Ga2SrAs2O7 (space group R32)
functional: r²SCAN
volume: 16.2 Å³/atom

Pb–SiGe(110) interface
functional: r²SCAN
interface energy: 0.735 J/m²

InSb(110) on top of CaZnF4(101)
functional: r²SCAN+rVV10 with HSE06 band edges
valence offset (film less substrate): 5.39 eV
conduction offset (film less substrate): -2.34 eV

TiN(100)/monolayer GeSe contact
functional: r²SCAN+rVV10 with HSE06 band edges
remark: this method failed a lab check: a barrier's change between two contacts, against spectra
electron barrier: 0.190 eV
hole barrier: 1.68 eV

(1 1 0)-oriented intermetallic Cu4Al surface (space group P2_13)
functional: r²SCAN
surface energy: 1.69 J/m2

Ni(111) contact to AlInN2(010) [wurtzite (10-10)]
functional: r²SCAN+rVV10 with HSE06 band edges
remark: this method failed a lab check: a barrier's change between two metals on one substrate
electron barrier: 0.788 eV
hole barrier: 1.73 eV

Ni(111)/monolayer SnS2 contact
functional: r²SCAN+rVV10 with HSE06 band edges
remark: the sheet didn't stay whole; this method failed a lab check: a barrier's change between two contacts, against spectra
electron barrier: 0.325 eV
hole barrier: 2.14 eV

Au(111)/CaH2(011) junction
functional: r²SCAN+rVV10
remark: this method failed a lab check: work of separation
work of separation: 1.23 J/m²

MoSi2N4 on Bi2Te3
functional: r²SCAN+rVV10
binding energy: 15.7 meV/Å²
spacing: 3.53 Å
interface dipole: -0.140 eV

AlAs(110) on top of Bi2MoO6(100)
functional: r²SCAN+rVV10 with HSE06 band edges
valence offset (film less substrate): 2.57 eV
conduction offset (film less substrate): 1.51 eV

NdS2(100)/BaSnO3(100) junction
functional: r²SCAN+rVV10
work of separation: 2.12 J/m²
shortest distance across: 2.46 Å
interface dipole: 2.16 eV

ScAlN2(110) [wurtzite (10-10)] on top of GaAs(110)
functional: r²SCAN+rVV10 with HSE06 band edges
valence offset (film less substrate): -1.48 eV
conduction offset (film less substrate): 1.42 eV